Crystal & Symmetry & Functional & Total magnetic moment per atom [μB/atom] \\
\hline
CoNi5In2 & I4/mmm & optB88-vdW & 0.32 \\
Eu3SnSeTe3 & R3m & mTASK & 2.62 \\
CoGaO₆Sr & P312, #149 & HSE06 & 0.44 \\
FeHf₂N & R3m, #160 & r2SCAN & 0.32 \\